DFT results

Within transition-state theory on rev-vdW-DF2//r²SCAN+rVV10 (no better than guessing on published processes), the initial uptake of MoO2Cl2 after the inhibitor benzenethiol (100 Pa; a layer with a one-molecule gap in each cell wherever it stays) on clean Mo(110) vs. a-Si₃N₄, σ(NH₂) = 4.3 nm⁻², σ(NH) = 4.3 nm⁻² (precursor at 10 Pa) (remark: this method missed its lab check on sticking probabilities; first steps on ideal surfaces, not a film's selectivity; one patch of a glass that a learned potential made; the slab has a lower form; this approach missed its lab check on selectivity; uptake on Mo(110) may be too high) is found to have a log10 of the ratio of the uptake rate on Mo(110) to that on Si₃N₄ at 550 °C of 6.3.